Simulation summary

* O on N's site with added H near the interface of Si3N4 on the polar faces of GaN, 1.4 Å into the GaN from interface 1, the Ga face, (0001), of GaN against Si3N4: DFT-HSE06 (remark: one site in one model; its depth differs with its charge) total spin magnetic moment (q = +2) 0.00 Bohr magnetons
* clean Ge(100)-p(2×2) with buckled dimers, C atom (in C4H10Ga; bonded to 2 H, C and Ga; one of 2 alike) of reacted GaEt3 (split into C4H10Ga (on Ge) and C2H5 (on Ge)), coverage = 0.78/nm2: PBEsol ΔSCF on r²SCAN+rVV10 geometries (remark: not checked against measurements; other products may be lower) ΔE<sub>B</sub>(C 1s) vs. C bonded to 2 H, C and Ga in the free GaEt3 molecule -1.39 eV
* near-surface diffusion of C deeper into Si/Ti-terminated TiSi(210), axes b < c < a, 1.0 C atoms/nm², from its most stable site up to 2.15 Å deep to that 2.15 to 4.3 Å deep: r²SCAN+rVV10 + harmonic transition-state theory on rescaled rev-vdW-DF2 geometries and vibrations (remark: not checked against measurements; a host atom moved far off its site) base-10 logarithm of the rate constant in s⁻¹ at 200 °C -7.2, base-10 logarithm of the rate constant in s⁻¹ at 300 °C -3.7, base-10 logarithm of the rate constant in s⁻¹ at 400 °C -1.3
* SiO<sub>2</sub>-on-GaN heterostructure with (1-100) substrate orientation, N vacancy (charge 0; spin moment 1 μB; 4.4 Å into the GaN from the interface; nearest its centre are Ga at 1.9 Å, Ga at 1.9 Å and Ga at 1.9 Å) in a stack: PBEsol on HSE06 geometries (remark: atoms' shifts narrowly missed their lab check; one small model of the interface) defect-induced initial-state Ga 2p binding-energy shift averaged over 3 atoms 1.9 Å from the defect center (lower-valued of 2 site types at that distance) 0.31 eV, defect-induced Ga 2p core-level binding energy shift (initial-state approximation, single atom at 1.9 Å from the defect centre, higher-valued of 2 groups there) 0.39 eV, defect-induced N 1s core-level binding-energy shift without final-state effects, for an individual atom 3.0 Å from the defect centre 0.15 eV, defect-induced initial-state N 1s binding-energy shift averaged over 3 atoms 3.1 Å from the defect center (lower-valued of 2 site types at that distance) 0.08 eV, mean defect-induced chemical shift of the nitrogen 1s binding energy (initial state, 2 atoms, higher-valued of 2 environments at 3.1 Å from the defect centre) 0.15 eV, defect-induced initial-state N 1s binding-energy shift averaged over 4 atoms 3.2 Å from the defect center (lower-valued of 2 site types at that distance) -0.02 eV
* scission of surface-bound CH<sub>3</sub>NH<sub>2</sub> into surface-bound CH<sub>3</sub> and NH<sub>2</sub> on the Al/Ru termination of RuAl(110): RPBE//rev-vdW-DF2 (remark: not checked against measurements) reaction energy for separately adsorbed reactants and products 0.10 eV
* cluster of 2 Fe atoms on Rh(111), lowest-energy geometry found, no chemical reaction with the support: DFT-PBEsol (remark: the same calculation in r2SCAN+rVV10 missed its lab check) per-atom dissociation energy of the supported cluster into isolated adatoms 0.07 eV, binding energy of one atom to the rest of the adsorbed cluster, relative to an isolated adatom (positive if bound) 0.13 eV, energy per atom relative to the bulk metal 0.90 eV, mean adsorption energy per atom relative to free atoms (positive = exothermic) 4.76 eV
* rutile SnO<sub>2</sub> [P4<sub>2</sub>/mnm], O-site N, total spin moment of 2 μB in the +1 charge state and 1 μB in the 0 charge state: DFT-HSE06 (remark: one charge is never the lowest (negative U); from an extrapolated curve; such barriers missed their lab check, and real ones can be far lower) classical thermal barrier for electron capture from the 1D configuration-coordinate model, starting charge state +1 0.22 eV, nonradiative electron capture barrier in the Marcus approximation, charge state +1 before capture 0.45 eV, Marcus hole-capture barrier, q = 0 0.14 eV
* bare wurtzite ZnO(10-10), ordered monolayer of the alcohol C8H18O (R-OH → RO* + H*, R = octyl, H* on a surface anion), 1-molecule cell, 2.98 molecules/nm²: BEEF-vdW on rev-vdW-DF2 geometries (remark: this kind of calculation missed its lab check; such changes were mostly too negative) WF shift vs. uncoated substrate (flat-band vacuum-level step) -0.64 eV